Calculated properties

gas-phase ion-pair formation e⁻ + SiEtF → SiEt⁺ + F⁻ + e⁻; CCSD(T)//ωB97X-D3(BJ) (remark: not checked against measurements); 0 K thermochemical threshold energy: 9.78 eV